DFT results

rutile tin dioxide, rhodium substituting for tin, charge -1, atom: Sn with 6 O at 2.04 to 2.09 Å, 3.2 Å from the defect by PBEsol ΔSCF on r²SCAN geometries (remark: such values missed their lab check, which had only other elements) -> Sn 3d BE shift vs. pristine crystal -0.56 eV
bare TiN(100) versus amorphous SiO₂ with 4.1 OH per nm², initial uptake of tricarbonyl(trimethylenemethane)ruthenium after the inhibitor butanal (100 Pa; a layer with a one-molecule gap in each cell wherever it stays), at 10 Pa precursor by transition-state theory on optB88-vdW//r²SCAN+rVV10 (no better than guessing on published processes) (remark: r2SCAN+rVV10 missed its lab check on sticking probabilities; first steps on ideal surfaces, not a film's selectivity; one patch of a glass that a learned potential made; the reference surface relaxed to a lower form; the slab has a lower form; this approach missed its lab check on selectivity; uptake on TiN(100) is rough) -> base-10 logarithm of the TiN(100)-to-SiO₂ uptake rate ratio at 150 °C -21.2
wurtzite GaN co-doped with Zn (8.33% of cation sites) and Ti (8.33% of cation sites), σ = 0, single SQS configuration, Ga₄₀Zn₄Ti₄N₄₈ by r²SCAN+rVV10 (remark: not checked against measurements) -> a 3.196 angstrom, c 5.174 angstrom
gaseous HfCp2F, name: bis(cyclopentadienyl)fluorohafnium by ωB97M-V without VV10//ωB97X-D3(BJ) -> dipole moment 2.36 D
amorphous SiO₂ film surface with an areal OH density of 4.1/nm², reaction O-H* + MoOF4 → O-MoOF3* + HF at a full inhibitor layer of bis(dimethylamino)dimethylsilane (bound by SiMe2(NMe2)2 + H* → SiC4H12N* + C2H7N; 2.1 per nm²), less one molecule per cell,, 1.45 nm² supercell, gas pressure 10 Pa by transition-state theory on rev-vdW-DF2//r²SCAN+rVV10 (remark: not checked against measurements; one patch of a glass that a learned potential made; the reference layer relaxed to a lower form; the slab has a lower form; with estimated vibrations) -> log10(k_rev/s⁻¹) at 400 °C 11.1, Arrhenius activation energy for desorption of the gaseous product at 400 °C 0.38 eV, log10(k_des/s⁻¹) of the gaseous product at 400 °C 12.3, log10 of the reaction probability at 400 °C -6.0
hexagonal vanadium disilicide by r²SCAN+rVV10//rev-vdW-DF2 -> ΔH_f(298 K), harmonic approximation -0.490 eV per atom
O vacancy with added H near the amorphous Al₂O₃/amorphous InGaZnO₄ interface, within non-crystalline InGaZnO₄, 2.5 Å from interface no. 2 by r²SCAN (remark: one site in one model; a nearby site is lower; a lower state of another sort isn't counted; a lower structure may be missing; the passivant doesn't stay bonded at the defect; includes a wider rearrangement of the stack; its depth differs with its charge; not checked against measurements) -> H binding energy relative to interstitial H 4.7 Å into a-InGaZnO₄, positive if bound, E_F at the VBM of a-InGaZnO₄ 0.53 eV
the gas-phase reaction PEtCl2 → PCl2 + Et by PBE0-D3(BJ) -> P-L bond length in the reactant (L = leaving ligand, bound through C) 1.835 angstrom, total Wiberg-Mayer bond index to the leaving ligand 0.96, relaxed bond stiffness (inverse compliance) of the bond being cleaved 268 N/m, Bader fragment charge of the leaving ligand before dissociation -0.41 e, electronic bond dissociation energy without fragment relaxation 322 kJ mol⁻¹
clean GaN(101̄0), Br atom (bonded to Ga of the surface) of reacted HBr (split into Br (on Ga) and H (on N)), 1.01 nm⁻² coverage by PBEsol ΔSCF on r²SCAN+rVV10 geometries (remark: its lab check passed, but had no case like this; other products may be lower) -> bromine 3d5/2 ionisation energy referred to the adsorbate-free surface's vacuum level after calibration against a single measured line 73.76 eV
clean (110) facet of W, reaction Mo(CO)6 → Mo(CO)5* + CO* at a full inhibitor layer of ethanol (bound by EtOH → C2H5O* + ½ H2; 6.7 per nm²), less one molecule per cell,, 1.48 nm² supercell, gas pressure 10 Pa by transition-state theory on optB88-vdW//r²SCAN+rVV10 (remark: not checked against measurements; from a constrained structure, not a true saddle; other bonds change too; the inhibitors move aside, over an unknown barrier; the reference layer relaxed to a lower form; the top may be a constrained point on the way into the layer; with estimated vibrations) -> log10 of the net rate per site in s⁻¹ at 150 °C, for this reaction in the absence of competing ones -26.4, log10 of the net rate per site in s⁻¹ at 250 °C, for this reaction in the absence of competing ones -21.8, log10 of the net rate per site in s⁻¹ at 350 °C, for this reaction in the absence of competing ones -18.6
amorphous Al₂O₃ film surface with an areal OH density of 7.2/nm², reaction Mo(CO)6 → Mo(CO)5* + CO at a full inhibitor layer of butylamine (bound by BuNH2 + OH* → C4H10N* + H2O; 3.6 per nm²), less one molecule per cell,, simulation cell cross-section 1.11 nm² by r²SCAN+rVV10 (remark: an unconfirmed saddle; one patch of a glass that a learned potential made; the slab has a lower form) -> Bader charge on the reacting O atom in the transition state -1.40 e, Bader charge on the reacting Mo atom in the transition state 1.47 e, Bader charge on the reacting C atom in the transition state 1.15 e
amorphous SiCN:H dielectric whose H atomic fraction is 21% (represented by Si₄₆N₃₂C₂₆H₂₈), one Kr atom, at the bottleneck window of one cell, a ring made up of 6 Si, 3 C and 3 N, centered 0.7 Å from the nearest atom of the guest-free glass, shortest contact r(Kr···H) = 2.34 Å by r²SCAN on r²SCAN+rVV10 geometries (remark: not checked against measurements; the glass is a bond-switching model; bonds of the glass change; counted from a lower form of the glass) -> diffusion barrier (highest point on the lowest-barrier path through the glass, relative to the lowest-energy site) 5.46 eV
(1̄11) HfF₄ surface, ligand transfer F* + Hhfac → hfac* + HF, which hands hfac to a top Hf atom (originally bonded to 6 F), 1.78 nm^2 surface supercell by rev-vdW-DF2//r²SCAN+rVV10 (remark: not checked against measurements) -> pre-reaction adsorption energy, negative for a bound state -0.79 eV, ΔE (separated reactants → separated products) -0.36 eV, reaction energy to the adsorbed products, referenced to the separated reactants, excluding desorption -0.80 eV, E_des(product) 0.44 eV
gas-phase dissociation HfF(NMe2) → Hf(NMe2) + F by PBE0-D3(BJ)//ωB97X-D3(BJ) (remark: not checked against measurements) -> bond dissociation energy D_0 6.69 eV
oxygen vacancy in TaN(001)/a-SiO₂/TaN(001) stack (+4.0 O/nm²), in amorphous SiO₂, 9.9 Å from the outermost electrode layer at interface 2, site with 2 Si nearest neighbours, areal density 8.0×10¹³ cm⁻² by r²SCAN (remark: one site in one model) -> formal charge state of the defect at the electrode's E_F 0.00 e, electron transfer to the electrode from the defect (QTAIM/Bader), number of electrons 0.03, closest Si-Si approach across the vacancy 2.44 angstrom
Pca2_1 HfO₂ (111) slab in vacuum (5 cation layers), ε_biaxial = -3%, 1 OH⁻(ads) on P+ and 1 H⁺(ads) on P− per cell of area 42 Å², polar axis ∥ [001] by LDA on r²SCAN+rVV10 geometries (remark: not checked against measurements; rough, as the bare film leaves this phase) -> ΔE_rxn per pair of charges added to the faces (clean-slab reference, H₂O consumed, exothermic if negative) -2.260 eV